DFT results

1. CaSnF6 (space group R-3), Sb on Sn's site: r2SCAN with HSE06 band edges transition level above valence band (+1/0) 5.63 eV, transition level below conduction band (+1/0) 2.52 eV, transition level above valence band (0/-1) 6.03 eV, transition level below conduction band (0/-1) 2.12 eV
2. Ir0.067B0.933As (space group F-43m), random substitutional alloy: r2SCAN mixing energy 67.8 meV/atom, interaction parameter 2.179 eV per shared site, density 5.74 g/cm³, volume above Vegard's law 0.5 %
3. Mg3HgTe4 (space group P-43m), N on Te's site: r2SCAN+rVV10 with HSE06 band edges unpaired electrons (charge +3) 0.00, unpaired electrons (charge +1) 0.00, unpaired electrons (charge 0) 1, unpaired electrons (charge -1) 0.00
4. B20 CoSi, dilute limit of Sr doping: r2SCAN (remark: it replaces Si; with a chemical potential of -0.96 eV for the replaced atom) heat of solution from its element 5.87 eV
5. (10-11)-oriented Cl18K2Nb6Sr surface (space group R-3), Cl termination above 2 Cl, from the bulk band edges: HSE06 ionization potential 5.35 eV
6. (001)-oriented BaCuSn2 surface (space group Cmcm), BaCuSn2 termination above BaCuSn2: r2SCAN work function 3.62 eV
7. Al4CaS7 (space group Pmn21), Al_Ca defect: r2SCAN with HSE06 band edges transition level above valence band (+1/0) 2.15 eV, transition level below conduction band (+1/0) 2.37 eV, transition level above valence band (0/-1) 3.16 eV, transition level below conduction band (0/-1) 1.36 eV
8. (110)-oriented SbZr3 surface (space group I-4), Zr termination above Zr and ZrSb: r2SCAN outer atoms move out from slab middle (Zr) -0.29 Å